DFT results

crystal; space group; method; remark; structural energy difference relative to the R3m form [meV/atom]
MgZnS2; Pmc2_1; HSE06 hybrid DFT; doubtful: it includes the strain energy of another functional's geometry; -7.21
monoclinic InSe; -; PET-OMat-S+D3(BJ) (machine-learned potential); doubtful: it relaxed to a cell whose proportions differ from the given one's by over 8%; 0.06
GaAlP2; P-4m2; GFN1-xTB (tight binding); -; -3.17